First-principles data

| Formula | Space group | System | Theory | Calculated largest spacing between adjacent energy levels near the Fermi level [eV] | Calculated gap between the highest occupied and lowest unoccupied levels [eV] |
|---|---|---|---|---|---|
| InGa₃Se₄ | Pmm2, orthorhombic | neutral Ga-on-In antisite (Ga_{In}), supercell size: 32 atoms | HSEsol | 1.031 | 1.031 |